Simulation summary

With LAK with a full core hole on r2SCAN geometries, we obtain for the mean spectrum of 32 random O atoms in reduced-density amorphous InGaZnO4 (ρ = 5.24 g cm⁻³) (defect-free, 1 eV broadening, energy scale calibrated to ZnO's measured peak) (remark: such values missed their lab check; a learned potential made the glass) an onset of the O K-edge absorption (where the cross-section reaches 0.25 Mb) of 531.88 eV, a centroid of the O K-edge absorption (over 528 to 548 eV) of 538.48 eV and a peak energy of the O K-edge absorption (the only peak) of 534.3 eV. Calculations on (cyclopentadienyl)trimethoxohafnium adsorbed on a full inhibitor layer of bis(dimethylamino)dimethylsilane (bound by SiMe2(NMe2)2 + H* → SiC4H12N* + C2H7N; 2.1 per nm²), less one molecule per cell, on amorphous SiO2 with 4.1 OH per nm² (1.45 nm² cell, gas at 10 Pa) with transition-state theory on HSE06-D3(BJ)//r2SCAN+rVV10 (remark: not checked against measurements; one patch of a glass that a learned potential made; the reference layer relaxed to a lower form; the slab has a lower form; with estimated vibrations) yield a log10 of the equilibrium fractional coverage by the intact molecule, ignoring reactions (250 °C) of -6.1.